| Crystal | Symmetry | System | experimental value | Method | Remark | Calculated band gap [eV] |
|---|---|---|---|---|---|---|
| SnZnS2 | I4/mcm, #140 | lattice parameters set to SnZnSe2 values | - | DFT (PBEsol) | - | 0.00 |
| B2 TiFe | - | under 8 GPa | TiFe (CsCl type, Pm-3m) at ambient pressure: band gap 0 eV (a metal, no gap) | LAK | - | 0.00 |
| InAgB2C2 | P-3m1, #164 | lattice parameters set to LiAgB2C2 values | - | DFT (PBEsol) | - | 0.00 |
| MgCuPCl | R3m | - | - | DFT-LDA | - | 0.00 |
| RuCu3 | P4/mmm, #123 | - | - | DFT (r2SCAN) | - | 0.00 |
| CdMg3O4 | Cm, #8 | applied [010]–[001] shear of +3.6% | - | DFT (PBE) | - | 1.79 |
| NbSF2 | P4/mmm, #123 | - | - | DFT (PBE) | - | 0.00 |
| CsCNS | Pnma | +3.6% shear strain between [010] and [001] | - | HSE06@PBE | - | 5.35 |
| GeSiO4 | P63, #173 | biaxially strained by -2% in the (0001) plane | - | HSE06@PBE | - | 6.16 |
| Pt3Zn2Al | P4/mmm, #123 | lattice parameters set to Ni3Zn2Al values | - | PW91 | - | 0.00 |
| Zn2SSe | P3m1, #156 | +3% uniaxial deformation along [11-20], cell otherwise fixed | - | DFT (r2SCAN) | - | 1.86 |
| In2PAs | Pm, #6 | Pm ordering, 56% unlike pairs | - | PBE+D3(BJ) | doubtful: the gap is so narrow that the bands may be crossed or inverted | 0.14 |